DFT results

When the CuAuO<sub>2</sub>(10-10) surface (space group P6<sub>3</sub>/mmc) (thickness t = 5.2 Å) is calculated with optPBE-vdW, the theoretical bandgap is 0.00 eV.